DFT results

Q: What does HSE06 on r2SCAN geometries give for Fe on Si's site at the Si core of the 90° Shockley partial in SiC (F-43m) (Burgers vector 1/6⟨112⟩, line along ⟨110⟩, glide plane (111), core structure: glide set, with the double-period reconstruction, one defect per 12.3 Å of line) (remark: not checked against measurements)?
A: The transition level above the bulk valence band (+1/0, in the bulk) is 0.57 eV and the transition level above the bulk valence band (0/-1, in the bulk) is 0.97 eV.